First-principles data

| formula | symmetry | system | method | remark | E_form [eV] |
|---|---|---|---|---|---|
| trigonal Nb2Pt3S8Se2 | P-3m1, trigonal | neutral Se vacancy, 45-site supercell, all Δμ = 0 relative to the elemental phases | r²SCAN+D3(BJ) | doubtful | 1.45 |
| tetragonal Ti8CO4 | P-4m2, tetragonal | neutral Ti vacancy (next to 4 O), 26-site supercell, all Δμ = 0 relative to the elemental phases | PBEsol | - | 1.48 |
| trigonal Cd2OS | P3m1, trigonal | neutral Cd vacancy (next to 3 O and 1 S), 36-site supercell, all Δμ = 0 relative to the elemental phases | r²SCAN+D4 | - | 4.05 |
| Sr2PbO4-type cadmium stannate | - | neutral O vacancy (5-fold site), 28-site supercell, all Δμ = 0 relative to the elemental phases | LDA | doubtful: it includes the strain energy of another functional's geometry | 3.69 |